Calculated properties

Compound & System & Functional & Remark & ¹⁷O quadrupolar coupling constant C_Q [MHz] \\
\hline
am-InGaZnO₄ & O atom (bonded to 2 In, 1 Ga and 1 Zn; 2.78 Å from the defect) at interstitial H (charge -1; as a hydroxyl; nearest metals Zn at 2.4 Å, Zn at 2.5 Å, Ga at 2.5 Å, Ga at 2.5 Å and In at 2.8 Å) & HSE06 on r²SCAN geometries & such values missed their lab check; a learned potential made the glass; metals trap two of the electrons, and in HSE06 such forms are almost never as stable as charge +1; the sign means little, as η is near 1 & 1.77 \\